Computed values

crystal & symmetry & method & bulk modulus [GPa] \\
\hline
ScRhAg₂ & I4/mmm & PBEsol & 140 \\
K₄Au₄SeS₃ & Pm & PBEsol & 13 \\
RbBeAs & P-6m2 & MACE-MPA-0 (machine-learned potential) & 43 \\
Ca₃Al & P-6m2 & MACE-MPA-0 (machine-learned potential) & 21 \\
Sc₄Ti₄Si₃Ge & I4mm & PET-OMat-S (machine-learned potential) & 96 \\
Ge5SSe2Te2 & R-3m & PBEsol & 63 \\
Zr₄Ru & I4/m & PET-MAD-S 1.6 (machine-learned potential) & 92 \\
HfSe₂IBr & C2 & rVV10 & 22 \\